Calculated properties

At the LDA (VWN) level, YFI2 (space group P63/mmc) shows a conduction-band effective mass of 0.71 m₀.
In experiments on CrRh2Sn (I4/mmm), a = 4.093, c = 7.291 Å (tetragonally distorted Heusler). At the r2SCAN meta-GGA level, CrRh2Sn (space group I4/mmm) shows a cell length a of 4.106 Å, a unit-cell parameter c of 7.180 Å, a density of 10.33 g/cm³, an average nearest-neighbor distance of 2.727 Å, a shortest center-to-vertex distance in the Rh coordination polyhedron of 2.727 Å and a maximum distance from Rh to its first-shell neighbors of 2.904 Å.
According to DFT (PBEsol), InAl2GaP2Sb2 (space group Pm) has a cell volume per atom of 25.6 A^3/atom.
According to DFT (PBEsol), Tl2Sn2S3 (space group C2/m) has a B0 of 31 GPa.